When CuScS2 (space group I-42d) (+1.12% shear deformation between [001] and [110]) is calculated with DFT-r2SCAN (remark: without LO-TO splitting), the top zone-centre optical mode is 364 cm-1.

We ran PET-MAD-S 1.6 (machine-learned potential) on molybdenum triselenide (space group Imma) and found that its mean atomic volume is 23.1 Å3/atom.

We ran SOGGA11 on Hf2C (space group P-31m) and found that its ΔEf is -0.80 eV per atom.

When lithium zinc phosphate (space group I-4) is calculated with WC (remark: doubtful: it includes the strain energy of another functional's geometry), the ΔEf is -2.16 eV per atom.

When MoCo3 (space group Pm-3m) is calculated with OFR2, the calculated band-gap energy is 0.00 eV.

We ran DFT-HSE06 on NaOsF6 (space group R-3) and found that its mean atomic volume is 14.2 Å3/atom.

When MgZnO2 (space group P4/mmm) (uniaxial [110] strain of -1%) is calculated with GW (G0W0@r²SCAN), the calculated band-gap energy is 3.88 eV. When Mg0.5Zn0.5O (alloy) is measured, the band gap is 4.5 eV (film).

We ran DFT-PBEsol on BeHF (space group I212121) (-2% (100) biaxial strain) and found that its elastic strain energy is 1.666 meV/atom and its mean biaxial stress (tension positive) is -1.308 GPa.

We ran DFT-PBEsol on V2Ni2PtPd (space group Pmm2) (-1% biaxial strain in the (100) plane) and found that its lowest optical-branch frequency at the BZ center (negative for an imaginary mode) is 81.15 cm-1.

We ran DFT-PBEsol on YTiCu2 (space group P4/mmm) and found that its intraband plasma frequency ωp (E ∥ ab) is 4.293 eV, its c-axis Drude plasma frequency is 3.382 eV, its direction-averaged ρλ is 10.41 10⁻¹⁶ Ω m², its bulk resistivity × MFP, basal plane is 9.286 10⁻¹⁶ Ω m², its ρ × λ parallel to the c axis is 13.74 10⁻¹⁶ Ω m² and its Hill-averaged Poisson ratio is 0.344.

We ran DFT-HSE06 on WTi3Si4 (space group Pmm2) and found that its calculated band-gap energy is 0.00 eV.

We ran DFT-r2SCAN on HgZnCdSe3 (space group Cc) and found that its mean atomic volume is 26.8 Å3/atom.

When CaMg3H4N4 (space group P2) is calculated with DFT-PBEsol, the mean atomic volume is 10.4 Å3/atom.

When Hf2CuAl (space group Amm2) is calculated with PET-OMAD-S (machine-learned potential), the ΔEf is -0.26 eV per atom.

When Ba2SnPbO6 (space group C2/m) (uniaxial [100] strain of -2%) is calculated with DFT-r2SCAN, the elastic strain energy is 3.824 meV/atom and the σ (uniaxial, tension positive) is -4.133 GPa.

When HfZrTiS2Se4 (space group Cm) is calculated with rVV10, the maximum zone-centre phonon frequency ω_max of the modelled cell is 300.8 cm-1.